| compound | symmetry | system | theory | remark | result |
|---|---|---|---|---|---|
| AgSe2O5 | C2/c | -3% biaxial strain in the (001) plane | HSE06+D3(BJ) | - | calculated energy band gap 0.00 eV |
| monoclinic aluminum orthoniobate | - | shear strain of +4.5% between the [100] and [010] directions | OFR2 | - | calculated direct band gap 3.928 eV |
| monoclinic Cu2ZnSnSe2Te2 | C2 | uniaxially strained by +2.25% along [001] | HSE06 | - | calculated energy band gap 0.54 eV |
| monoclinic Sr2SiCN4 | C2/m | - | PBEsol | - | volume per atom 17.7 Å3/atom |
| Ga6AlN3As4 | Imm2 | - | r2SCAN | - | heat of formation -0.29 eV atom⁻¹ |
| rhombohedral Na2LiAg3C6 | R32 | - | BEEF-vdW | - | volume per atom 20.9 Å3/atom |
| MgAs4O8 | P-1 | - | PBEsol | doubtful: it relaxed to a cell whose proportions differ from the given one's by over 8% | average electron effective mass 1.09 m_e |
| monoclinic K6H2ClF3 | Cm | - | r2SCAN+D3(BJ) | - | average electron effective mass 0.55 m_e |
| rhombohedral LuSiO | R-3m | - | PBEsol | doubtful | static dielectric constant κ 19.2 |
| trigonal Sn2As2Se5 | P-3m1 | shear strain of +3% between the [1-100] and [0001] directions | HSE06+D3 | - | avg. NN distance rNN 2.723 Å; shortest bond length from Sn to its first coordination sphere 2.899 Å; longest Sn bond length in the first coordination shell 2.959 Å |
| tetragonal Ti2VPtN | P4/mmm | - | PET-OMAD-S (machine-learned potential) | - | frequency of the lowest Γ-point optical mode (negative values denote imaginary frequencies) 132.9 cm^-1 |
| MnAlB | C2/m | - | PBEsol | - | frequency of the lowest Γ-point optical mode (negative values denote imaginary frequencies) 263.4 cm^-1 |
| rhombohedral ZnAl2SnO6 | R3 | R3-ordered, unlike-pair fraction 100% | HSE06 | - | cell parameter a 5.021 Å; c lattice constant 13.38 Å; mass density 5.698 g cm⁻³; avg. NN distance rNN 1.904 Å |
| rhombohedral ordered Cd0.75Hg0.25S0.5Se0.5 | R3m | under biaxial strain of +1.6% in the (11-20) plane, other dimensions fixed | HSE06 | - | calculated direct band gap 1.065 eV; ΔE vs. the undeformed cell 4.622 meV atom⁻¹; half-trace of the in-plane stress tensor (compression negative) 1.860 GPa |
| tetragonal Zr4Co3NiSi4 | I-42m | (001) plane strained biaxially by +0.5% | SevenNet-0 (machine-learned potential) | - | ΔE vs. the undeformed cell 0.629 meV atom⁻¹; half-trace of the in-plane stress tensor (compression negative) 1.223 GPa |
| tetragonal TaCoNi2 | P4/mmm | - | HSE12s | - | calculated energy band gap 0.00 eV |